DFT results

Si-N cleavage reaction in the SiN_x wet etch by aqueous HF (model cluster Si(NH2)2(OH)-NHSiH3), 6 further explicit waters, etchant at 1 mol/L, associative path by ωB97M-V/SMD//B3LYP-D4 (remark: this method missed its lab check) → relative Gibbs energy of transition state 7 (separated reactants = 0), Si–N bond cleavage, 25 °C -27.0 kJ mol⁻¹, G(product complex) − G(separated reactants) at 25 °C -68.5 kJ mol⁻¹